Calculated properties

PBEsol gives Mn₄Co₃Al in #71 a calculated density of 8.092 g cm⁻³, a ⟨dNN⟩ of 2.378 angstrom, an a-axis lattice constant of 3.934 angstrom, a unit-cell parameter b of 3.946 angstrom, a c-axis lattice parameter of 11.20 angstrom and an average distance from the Co site to its 14 nearest neighbors of 2.579 angstrom.
r²SCAN gives FeRuAg₂O₈ in #82 a net magnetization of 0.15 μB per atom.